Task: estimate the r2SCAN+rVV10 result for a slab model of the antipolar orthorhombic Pbca Hf₀.₅Zr₀.₅O₂ (211) surface (free-standing, 5 cation layers) (indices in the a, b, c = 10.0, 5.2, 5.1 Å setting, Hf/Zr alternating plane by plane, after adsorption of 8 H₂O per side per 90 Å² cell) (remark: not checked against measurements; some molecules are loosely bound and turn easily; sensitive to the arrangement of H).
Answer: mean Bader charge of H2O bound to 1 cation (at the face with the higher vacuum level) 0.00 e